DFT results

| Compound | Space group | Case | Method | Remark | Result |
|---|---|---|---|---|---|
| cubic Laves phase NbCr2 | - | In(Nb), 1 in every 8 substituted | LAK | - | density of states within about 0.4 eV of the Fermi energy 0.769 states/eV per atom |
| ordered BaSe0.5S1.5 | P1 | - | TASK | - | directionally averaged hole effective mass (harmonic mean) 1.241 mₑ |
| Ti3NbAl2N2 | P3m1 | Sn substituting for Ti (site 1 of 3), 1 in 12 | N12 | - | density of states within about 0.4 eV of the Fermi energy 0.461 states/eV per atom |
| Ti3TaMo8 | Immm | (001) surface, 4.8 Å film | SG4 | - | surface energy 3.9 J/m^2 |
| Bi2 Ga1 In8 | Immm | (010) face, film thickness 8.0 Å | r²SCAN+SOC | doubtful | density of states within about 0.2 eV of the Fermi energy 0.366 states/eV per atom |
| C1 O1 Ti2 | I41/amd | - | vdW-DF2 | doubtful: it includes the strain energy of another functional's geometry | formation energy per atom -1.9 eV atom⁻¹ |
| Cd1 O3 Pb1 | R-3 | (10-11) face, film thickness 9.3 Å | mBEEF | - | calculated minimum direct energy gap 0.669 eV |
| Ag4 Ca1 La1 Si4 | P4/mmm | As(Si) (site 1 of 2), 1 in every 16 substituted | r²SCAN | - | lattice parameter a 4.282 Å; unit-cell parameter c 10.65 Å; avg. dopant–NN distance (5 neighbors) 2.723 Å; relative change in mean atomic volume 0.578 % |
| CaCuPtO4 | Imma | Sb substituting for Cu, 1 in 4 | PBEsol | doubtful: the moment doesn't fit the electron count, so bands are partly filled on this k-mesh | total magnetization of the cell 1.506 μB; largest local magnetic moment (spin contribution) 0.518 μB |
| Au1 P4 Sn5 | I4/mmm | (100) face, film thickness 3.9 Å | PBEsol | - | vacuum work function 4.7 eV |
| ordered Hf0.5Zr0.5S0.5Se1.5 | Cm | freestanding sheet, layer count 1 | LDA | - | calculated electronic band gap 0.5 eV |
| Al1 As4 In5 Sb2 | P1 | - | r²SCAN | - | calculated energy separation between the highest filled and lowest empty states 0.088 eV |